| crystal | case | method | remark | result |
|---|---|---|---|---|
| SiH2Cl2* → SiH2Cl* + Cl* on Ni/Si-terminated NiSi(111) with 1.9 Cp/nm² preadsorbed | 1.54 nm² of surface per periodic cell | r²SCAN+rVV10//rev-vdW-DF2 | the same calculation in rev-vdW-DF2 missed its lab check on clean surfaces' barriers; an adsorbed state may be short-lived; getting through the layer probably has a higher barrier; only an estimate, as no saddle converged; the top lies below the separated reactants or products | energy barrier for the surface reaction from the adsorbed initial state -0.03 eV |
| reaction Rh(acac)(cod)* → Rh(cyclo[CH2CH2CHCHCH2CHCHCH])(acac)* + H* on Rh(100) | acac: acetylacetonate, cod: 1,5-cyclooctadiene | optB88-vdW//rev-vdW-DF2 | the same calculation in rev-vdW-DF2 missed its lab check | energy barrier for the surface reaction from the adsorbed initial state 0.60 eV; energy of the activated complex relative to the reactant in the gas phase -2.63 eV |
| reaction Cu(Me-amd)* → Cu* + Me-amd* on Al/Cu-terminated η2-CuAl(001) (axes b < c < a) | Me-amd: N,N'-dimethylacetamidinate | rev-vdW-DF2 | this method missed its lab check | energy barrier for the surface reaction from the adsorbed initial state 0.45 eV; energy of the activated complex relative to the reactant in the gas phase -4.06 eV |
| reaction Zr(CH3O)* → Zr* + CH3O* on Al-terminated D023-ZrAl3(110) | - | optB88-vdW//rev-vdW-DF2 | the same calculation in rev-vdW-DF2 missed its lab check | energy barrier for the surface reaction from the adsorbed initial state 1.37 eV |